Computed values

Formula; System; Theory; Remark; Core-level O 1s binding-energy shift (relative to its element's mean in the defect-free film) [eV]
amorphous InGaZnO4; "O atom (neighbours Zn at 1.89 Å (which has 4 O), Zn at 1.91 Å (3 O), In at 2.07 Å (5 O); 2.46 Å from the defect) at an O vacancy (charge 0; the missing O was bonded to 1 In, 1 Ga and 1 Zn; nearest metals In at 1.4 Å, Ga at 1.6 Å, Zn at 2.3 Å, Zn at 2.8 Å and Zn at 3.0 Å)"; LAK ΔSCF on r2SCAN geometries; "not checked against measurements; a learned potential made the glass"; -0.19